Simulation summary

reaction 19/2 ScSi(s) + Sc(MeCp)3(g) → 21/2 ScH2(s) + 19/2 SiC(s) + 17/2 C(s) | r²SCAN+rVV10//rev-vdW-DF2 (remark: this method missed its lab check, putting depositions too far uphill) | ΔEel for the reaction -11.12 eV | ΔrG at 200 °C, pi = 1 bar for every gas -10.36 eV | ΔrG at 300 °C, pi = 1 bar for every gas -9.79 eV | ΔrG at 400 °C, pi = 1 bar for every gas -9.22 eV
monoclinic HfO2 (P21/c), Nb on Hf's site next to interstitial N, in its lowest form at each charge | DD-r²SCAN (remark: not checked against measurements) | charge-state transition level (0/+2) referenced to the VBM 2.62 eV | pressure coefficient of the (+2/0) transition level relative to the valence band maximum 19 meV/GPa | pressure dependence of the (+2/0) level depth below EC, d(EC − ET)/dP -11 meV/GPa
Si2N2O (Cmc21), C on N's site next to P on Si's site, in its lowest form at each charge | r2SCAN (remark: not checked against measurements) | V_rel (q = +1, EF = VBM) -2.8 Å^3 | V_rel (q = +1, EF = CBM) 7.9 Å^3
gaseous NiH(dmamp)⁻, doublet, anion of: (1-dimethylamino-2-methyl-2-propoxo)hydridonickel | ωB97X-D3(BJ) | Hirshfeld partial charge on nickel -0.19 e | Hirshfeld (stockholder) charge of the terminal H directly attached to the central Ni -0.27 e | Hirshfeld charge on the 1-dimethylamino-2-methyl-2-propoxo ligand -0.54 e | Hirshfeld spin population on the Ni atom 0.97 | net Hirshfeld spin population at the lone H ligand of the central Ni -0.01 | Hirshfeld spin population on the 1-dimethylamino-2-methyl-2-propoxo ligand 0.04
SiO2/GaN(1-100), Si atom (bonded to 4 O at 1.57 to 1.82 Å; 2.7 Å from the defect's centre; 5.3 Å into the amorphous SiO2 from the interface) at an O vacancy (charge +2; 4.3 Å into the amorphous SiO2 from the interface) in a stack | r²SCAN ΔSCF on HSE06 geometries (remark: atoms' shifts narrowly missed their lab check; one small model of the interface; the frozen core made Si's shifts 12% too large in test molecules; not converged with the cell's size) | defect-induced shift in the Si 2p binding energy of the same atom 2.28 eV
amorphous mixed oxide of indium, gallium and zinc in the atomic proportions 4:2:3, In atom (bonded to 5 O; 2.83 Å from the defect) at interstitial H (charge -1; as a hydroxyl; nearest metals Zn at 2.4 Å, In at 2.7 Å, In at 2.8 Å, In at 2.8 Å and Ga at 3.4 Å) | r2SCAN (remark: such values missed their lab check, which had only other elements; a learned potential made the glass; it may ionize in a larger cell; metals trap two of the electrons, and in HSE06 such forms are almost never as stable as charge +1; includes a lasting rearrangement of the glass; the sign means little, as η is near 1) | ¹¹⁵In NMR quadrupolar coupling parameter C_Q 111 MHz | asymmetry ηQ of the quadrupole coupling tensor 0.91
monoclinic ZrO2 (P21/c), Cr on Zr's site, charge +1, spin 1/2, about C1 symmetry, nucleus: Zr with 7 O at 2.06 to 2.31 Å, 3.33 Å from the atom with the most spin | DD-PBE0 on HSE06 geometries (remark: hardly checked against measurements for such a metal; the isotropic part lacks core polarization) | axial hyperfine parameter b of ⁹¹Zr (defined by A∥ = a + 2b) -1.05 MHz
GaAs(110) surface carrying 13.3 adsorbed oxygen atoms per nm², with no adsorbates beforehand, 1.35 nm² slab cell | RPBE//r²SCAN+rVV10 (remark: a rebuilt layer, which a real surface needn't reach; r2SCAN+rVV10 missed its lab check on level shifts) | ΔV_vac relative to the unmodified surface, referenced to the bulk-like potential in the slab interior 0.37 eV
TaCl5 precursor or reactant on an unpassivated β-Si3N4(0001) surface, molecular adsorption, coverage 0.67 nm⁻² | ωB97M-V//r²SCAN+rVV10 (remark: not checked against measurements; partly dissociated, with a bond stretched by over 18%; the surface is metastable, as it has a lower form) | E_ads (negative for stable adsorption) -4.68 eV
a-Na2Si2O5, reaction Si-O + HF → Si-F + H-O of one molecule with one Si-O bond, lowest among the bonds of this kind examined | rev-vdW-DF2 on r²SCAN+rVV10 geometries (remark: the same calculation in r2SCAN+rVV10 missed its lab check on reaction energies; a learned potential made the glass; the search is unsure in glasses with a metal; the attacked bond doesn't fully break) | net reaction energy E_rxn (reference: molecule in vacuum and empty glass matrix, negative values favorable) -1.30 eV
low-cristobalite SiO2(101) with 4.9 single silanol groups per square nanometre, reaction O-Zr(C5H5)(NMe2)2* + NH3 → O-Zr(C5H5)(NH2)(NMe2)* + HNMe2 (co-reactant's ligand exchange; following O-H* + ZrCp(NMe2)3 → O-Zr(C5H5)(NMe2)2* + HNMe2; the grafted Zr is bonded to one O of the surface), in-plane supercell area 1.63 nm² | HSE06-D3(BJ)//r²SCAN+rVV10 (remark: r2SCAN+rVV10 missed its lab check on barriers; a barrierless path may exist; a higher saddle may lie on the way; a lower path may exist; other bonds change too) | reverse activation energy, taken as the largest rise from a minimum to a saddle point 0.34 eV
HfZrO4 (Pc), Si on Hf's site next to a vacancy of O, on the O site with 2 Hf + 1 Zr neighbours at a mean 2.11 Å, net spin 0 μB at charge 0 and 1 μB at charge -1, in a metastable form at charge 0 | r2SCAN (remark: this method missed its lab check) | charge-state transition level (-1/0) referenced to the VBM 3.76 eV | charge-state transition level (-1/0) under the CBM 0.71 eV
an O vacancy with added N near the interface of amorphous HfO2 on amorphous SiO2 (model 2), 1.0 Å into the amorphous HfO2 from interface 1 | HSE06 (remark: one site in one model; includes a wider rearrangement of the stack; an unsure charge correction; this method missed its lab check) | +5/+4 CTL referenced to the VBM of amorphous HfO2 1.35 eV | +4/+2 CTL referenced to the VBM of amorphous HfO2 1.98 eV | +4/0 CTL referenced to the VBM of amorphous HfO2 1.98 eV
beta-gallium sesquioxide, Be replacing Ga adjacent to Li in an interstitial position, q = +1, S = 1/2, 4-fold coordinated Ga site with a mean O–Ga distance of 1.84 Å, approximate Cs symmetry | PBEsol on HSE06 geometries | sum of Be atomic spin populations 0.00 electrons | sum of Ga atomic spin populations -0.01 electrons | sum of Li atomic spin populations 0.00 electrons | sum of O atomic spin populations 1.02 electrons
Re interstitial in a-TiSi, initially placed in the largest voids and relaxed, averaged over sites | r2SCAN (remark: not checked against measurements; a learned potential made the glass) | solution energy relative to bulk Re -0.02 eV
amorphous mixed oxide of indium, gallium and zinc in the atomic proportions 2:1:2, O atom (neighbours Ga at 1.90 Å (which has 4 O), Zn at 2.02 Å (4 O), In at 2.13 Å (5 O), In at 2.32 Å (5 O); 1.67 Å from the defect) at an O vacancy (charge +2; the missing O was bonded to 2 In, 1 Ga and 1 Zn; nearest metals Ga at 1.6 Å, Zn at 2.1 Å, In at 2.6 Å, In at 2.8 Å and Zn at 3.4 Å), broadening = 1 eV, energy calibrated to expt. ZnO peak | r²SCAN with a full core hole (remark: such values missed their lab check; a learned potential made the glass) | O K-edge absorption onset at a cross section of 0.25 Mb 532.05 eV | absorption-weighted mean photon energy ⟨E⟩ at the O K edge from 528 to 548 eV 538.74 eV | energy of the 1st of 4 peaks in the oxygen K-edge X-ray absorption spectrum 534.2 eV | energy of the 2nd of 4 maxima in the oxygen K-edge X-ray absorption spectrum 538.9 eV | energy position of peak 3 of 4 in the O K-edge absorption spectrum 544.1 eV | energy position of peak 4 of 4 in the O K-edge X-ray absorption near-edge structure 546.7 eV
gaseous Cr(CO)5(PF3), name: pentacarbonyl(trifluorophosphine)chromium | G0W0@ωB97X-D3(BJ)//ωB97X-D3(BJ) (remark: not checked against measurements) | BE of occupied level 1 (levels counted from the highest, degeneracies grouped) 8.5 eV | BE of occupied level 2 (levels counted from the highest, degeneracies grouped) 12.7 eV | BE of occupied level 3 (levels counted from the highest, degeneracies grouped) 14.3 eV | BE of occupied level 4 (levels counted from the highest, degeneracies grouped) 14.6 eV | BE of occupied level 5 (levels counted from the highest, degeneracies grouped) 14.9 eV | BE of occupied level 6 (levels counted from the highest, degeneracies grouped) 16.0 eV
the first intermediate in the aqueous cleavage of the Si-O bond of SiF3-OSiH3 (a cluster model of SiO2) by acid hydrolysis with H3O⁺, 6 further explicit waters, etchant at 1 mol/L, associative path; at this point: adduct | B3LYP-D4/C-PCM | interatomic distance r(Si-O) for the bond to the departing group 1.656 Å
amorphous InGaZnO4 surface model (OH coverage = 6.9 nm⁻²), band of the Si-O stretch of O bonded to Ga and Si (mixed with the Si-O stretch of OH bonded to Si; one mode per cell) at the reacting site after the step O-Si(SiCl3)Cl2* + H2O → O-Si(SiCl3)Cl(OH)* + HCl (earlier: Si2Cl6 binds at O-H and loses Cl as HCl; SiCl3 = trichlorosilyl), 1.2 nm² per periodic cell | rev-vdW-DF2 (remark: one small patch, and a learned potential made the glass; the product may have lower forms) | average length of the bonds undergoing the stretching vibration 1.615 Å
surface obtained by adding 3.6 H atoms per nm² to bare Mo(110), recoil ejection of MoH from the surface, single trajectory, E_recoil = 8.011 eV, whole-group kick of MoH (shared ligands counted) outward along the normal, 10 Mo-Mo + 2 H-Mo anchoring bonds, Mo depth 1.07 Å below the highest atom, 0.84 nm² cell at 0 K, departing fragment = kicked atoms + attached ligands − anything broken off | r²SCAN molecular dynamics | fragment rise at 143.49 fs 3.51 Å | fragment rise at 189.5 fs 4.01 Å | fragment rise at 242.23 fs 4.50 Å
S interface diffusion at the Cu(111) ∥ Ru(0001) CSL interface, 13:12 coincidence cell, rotation angle 16.1°, Ru strained by -2.7% and -2.7% | PBEsol (remark: the same calculation in r2SCAN missed its lab check; an idealized interface) | [-101] diffusion activation energy, migration plus any defect formation 1.45 eV | [1-21] diffusion activation energy, migration plus any defect formation 1.45 eV | activation energy in the easiest direction minus the bulk value -0.17 eV | activation energy in the easiest direction minus the bulk value, plus the segregation energy -0.74 eV
diamond-cubic Ge (Fd-3m), Ga on Ge's site next to In on Ge's site, net spin 0 μB at charge 0 and 1 μB at charge -1 | HISS (remark: the pair isn't bound at some charges; such values missed their lab check) | free-to-bound emission linewidth at 0 K (electron capture in charge state 0) 0.16 eV
Te-doped InAlP2 (P4̅m2), 6.25% Te_P, 1.4×10²¹ cm⁻³, ordered alloy phase, periodic dopants in the neutral charge state, undoped r2SCAN lattice vectors, spin-orbit effects omitted | HSE06 on r²SCAN geometries (remark: this method missed its lab check) | Drude effective mass of the dopant-free host with as many conduction electrons, modelled with rigid bands 0.438 m_e | bare plasma energy for the same number of electrons in the rigid bands of the undoped host 2.07 eV
acetylacetone (enol) adsorbed on chlorinated α-Al2O3(0001), with 5.1 terminal Cl and 5.1 bridging OH per nm², molecular adsorption, coverage 0.73 nm⁻² | r²SCAN+rVV10 (remark: not checked against measurements) | E_ads (negative for stable adsorption) -1.18 eV